DFT results

crystal & symmetry & theory & calculated band gap [eV] \\
\hline
ScGe$_{2}$BiSe$_{5}$ & No. 156 & r2SCAN & 0.0 \\